1. MnCo4Pt [P2/m, #10], uniaxial strain ε = +3% along [100]: PBEsol (remark: doubtful) energy relative to the unstrained structure 9.863 meV/atom
2. C5H6N2O4 [P-1, #2], +2% (010) biaxial strain: rVV10 energy relative to the unstrained structure 0.493 meV/atom, mean in-plane stress σ∥ (positive = tensile) 0.392 GPa
3. ZrSnS4 [P-4m2], -1% uniaxial strain along [001]: PBEsol energy relative to the unstrained structure 0.360 meV/atom, uniaxial normal stress (compression negative) -0.462 GPa
4. lanthanum sesquioxide (La2O3) [Pnma, #62], ε_biax = +1% in the (100) plane, all other strains zero: PET-OMat-S+D3(BJ) (machine-learned potential) energy relative to the unstrained structure 2.333 meV/atom, mean in-plane stress σ∥ (positive = tensile) 2.368 GPa